| crystal | symmetry | method | remark | formation energy referenced to the Fddd phases of Ca2GeO4 and Pb2GeO4 [meV/atom] |
|---|---|---|---|---|
| Pb3CaGe2O8 | C2 | PBEsol0 | doubtful: the cell and its end members may not have kept one structure | -7.005 |